Calculated properties

At the PBEsol level, wurtzite manganese telluride (space group P6₃mc) ((10-10) biaxial strain, ε = +1%) (remark: not the ground state) shows a density of states within about 0.2 eV of the Fermi energy of 0.663 states/eV per atom, a mean magnitude of the group velocity on the Fermi surface of 1.273 10⁵ m/s, a degree of spin polarisation around E_F of -74.01 %, a largest local spin magnetic moment μ_spin of 4.293 Bohr magnetons, a strain energy of 0.820 meV atom⁻¹ and an average of the two in-plane principal stresses (tension taken as positive) of 0.490 GPa. Experimentally, unstrained MnTe (NiAs type, P63/mmc) has an ordered moment of 5 μB (for Mn).
At the rev-vdW-DF2 level, MoNb₃N₄ (space group P-6m2) ((0001) biaxial strain, ε = +1.5%) shows a density of states within about 0.2 eV of the Fermi energy of 0.316 states/eV per atom, a strain energy of 9.690 meV atom⁻¹ and an average of the two in-plane principal stresses (tension taken as positive) of 9.874 GPa.
At the HSE06+D3 level, AsS₂ (space group C2/m) (+1% [010] uniaxial strain) shows a mean atomic volume of 24 A^3/atom.
According to r2SCAN, Ca2RuSbO6 (space group C2/m) (on the lattice of Ca2RuBiO6) has a magnetization M of 0.1 μ_B/atom.